DFT results

## L10 NiFe in No. 123, (110) facet, slab thickness = 8.7 Å
WC results
remark: doubtful: it includes the strain energy of another functional's geometry
surface energy per unit area: 2.76 J m-2

## BiSi₂NbO₈ in No. 119, (100) facet, slab thickness = 3.4 Å
MACE-MPA-0+D3(BJ) (machine-learned potential) results
surface energy per unit area: 0.89 J m-2